DFT results

r²SCAN+rVV10 run on ZrCp(NMe2)3 adsorbed on θ-TaN(0001), with a full layer of NH in the places of the next N, coverage 1.12 per nm², intact (remark: an idealized termination) finished: surface preparation energy (distortion to the adsorption geometry) = 0.03 eV, deformation energy of the adsorbate = 0.08 eV, interaction energy between the distorted adsorbate and distorted surface = -1.02 eV, dispersion component of the adsorption energy from the nonlocal correlation functional = -0.84 eV